amorphous indium zinc oxide with an atomic In:Zn ratio of 1:2, Zn atom (bonded to 4 O; 3.91 Å from the defect) at an O vacancy holding two H (charge 0; as two H on metals; the missing O was bonded to 1 In and 3 Zn; nearest metals Zn at 1.9 Å, Zn at 2.0 Å, In at 2.1 Å, Zn at 2.7 Å and Zn at 2.9 Å) / HSE06 on r2SCAN geometries (remark: such values missed their lab check; a learned potential made the glass) / quadrupole coupling C_Q of ⁶⁷Zn: 26.9 MHz